First-principles data

According to MACE-MPA-0+D3(BJ) (machine-learned potential), hexagonal ordered GaSe0.5S0.5 in P-6m2 (-2.4% [1-100] uniaxial strain, lateral dimensions fixed) has an energy relative to the unstrained structure of 4.740 meV atom⁻¹ and an axial stress under uniaxial loading (tensile positive) of -2.752 GPa.
At the SevenNet-l3i5 (machine-learned potential) level, orthorhombic Sc2YN3 in Immm (uniaxial [100] strain of +0.5%) shows an energy relative to the unstrained structure of 0.299 meV atom⁻¹ and an axial stress under uniaxial loading (tensile positive) of 1.503 GPa.